DFT results

At the hybrid DFT (HSE06) level, the •Si≡Si3 defect near the HfSiO4/Si(001) interface (0.5 Å into the Si from interface 2, the lower (001) face of Si against HfSiO4, total charge -1, reaction: Si-H → H in one of that atom's back bonds) (remark: one path at one site in one model; a carrier stays in the bands, so the reacting atoms have another charge; this method missed its lab check) shows an Ea,fwd of 1.68 eV, a reverse barrier of 0.15 eV and a reaction energy (negative = exothermic) of 1.53 eV.